Simulation summary

formula	symmetry	method	result
Sc2Pt4GaGe	Amm2, no. 38	r²SCAN	mean Bader charge on scandium atoms 1.71 e; mean Bader charge on platinum atoms -1.06 e; mean Bader charge on gallium atoms 0.50 e; mean Bader charge on germanium atoms 0.33 e
Mg2AuGe	Pmmn, no. 59	r²SCAN	mean Bader charge on magnesium atoms 1.61 e; mean Bader charge on gold atoms -1.86 e; mean Bader charge on germanium atoms -1.35 e
Ag2Ga4Al	R-3m, no. 166	r²SCAN	mean Bader charge on silver atoms -0.13 e; mean Bader charge on gallium atoms -0.15 e; mean Bader charge on aluminum atoms 0.85 e
Zr6RuN4	Cmcm, no. 63	r²SCAN	mean Bader charge on zirconium atoms 1.70 e; mean Bader charge on ruthenium atoms -2.38 e; mean Bader charge on nitrogen atoms -1.95 e
FeRhIr	P3m1, no. 156	r²SCAN	mean Bader charge on iron atoms 0.57 e; mean Bader charge on rhodium atoms -0.22 e; mean Bader charge on iridium atoms -0.36 e
KTi2SbO6	C2/c	r²SCAN	mean Bader charge on potassium atoms 0.86 e; mean Bader charge on titanium atoms 2.25 e; mean Bader charge on antimony atoms 2.00 e; mean Bader charge on oxygen atoms -1.23 e
Hg2CdS3	Cc, no. 9	r2SCAN+rVV10	mean Bader charge on mercury atoms 0.59 e; mean Bader charge on cadmium atoms 0.93 e; mean Bader charge on sulfur atoms -0.71 e
Tl2PaTaO6	Fm-3m, no. 225	r²SCAN	mean Bader charge on thallium atoms 0.76 e; mean Bader charge on protactinium atoms 2.98 e; mean Bader charge on tantalum atoms 3.03 e; mean Bader charge on oxygen atoms -1.26 e
CaMg2Se3	Immm, no. 71	r²SCAN	mean Bader charge on calcium atoms 1.48 e; mean Bader charge on magnesium atoms 1.69 e; mean Bader charge on selenium atoms -1.62 e
Sr2Pd3Ga4Ge	P-4m2, no. 115	r²SCAN	mean Bader charge on strontium atoms 1.40 e; mean Bader charge on palladium atoms -0.95 e; mean Bader charge on gallium atoms 0.14 e; mean Bader charge on germanium atoms -0.49 e
Fe2Ti3Sb(PO4)6	P1, no. 1	r2SCAN+U	mean Bader charge on iron atoms 1.58 e; mean Bader charge on titanium atoms 2.38 e; mean Bader charge on antimony atoms 2.15 e; mean Bader charge on phosphorus atoms 3.90 e; mean Bader charge on oxygen atoms -1.49 e
Sn4Te3Se	Cmmm, no. 65	r2SCAN+rVV10	mean Bader charge on tin atoms 0.74 e; mean Bader charge on tellurium atoms -0.69 e; mean Bader charge on selenium atoms -0.90 e
potassium chlorate	Pnma, no. 62	r²SCAN	mean Bader charge on potassium atoms 0.90 e; mean Bader charge on chlorine atoms 2.17 e; mean Bader charge on oxygen atoms -1.02 e
NaTl2YBr6	P21/c, no. 14	r2SCAN+rVV10	mean Bader charge on sodium atoms 0.88 e; mean Bader charge on thallium atoms 0.71 e; mean Bader charge on yttrium atoms 2.09 e; mean Bader charge on bromine atoms -0.73 e
HoBe3As3	R-3	r²SCAN	mean Bader charge on holmium atoms 1.74 e; mean Bader charge on beryllium atoms 1.57 e; mean Bader charge on arsenic atoms -2.16 e
Tl3La2NdTe6	C2/m, no. 12	r2SCAN+rVV10	mean Bader charge on thallium atoms 0.49 e; mean Bader charge on lanthanum atoms 1.73 e; mean Bader charge on neodymium atoms 1.75 e; mean Bader charge on tellurium atoms -1.11 e